{"compound": "Si(100)-(2×1):Cl with Cl–Si–Si–Cl dimers", "system": "Cl atom (in Cl2S, which has no bond to the surface; bonded to S; one of 2 alike) of reacted SOCl2 (split into Cl2S (with no bond to the surface) and O (on Si)), surface concentration Γ = 0.85 nm⁻²", "method": "r2SCAN ΔSCF on r2SCAN+rVV10 geometries", "remark": "not checked against measurements; other products may be lower; less sure, as electrons probably drifted into a level that the hole pulls down", "core-level Cl 2p3/2 binding-energy shift (relative to Cl bonded to S in gaseous SOCl2) [eV]": -1.06, "final-state (screening) part of the Cl 2p3/2 shift (relative to Cl bonded to S in gaseous SOCl2) [eV]": -1.11}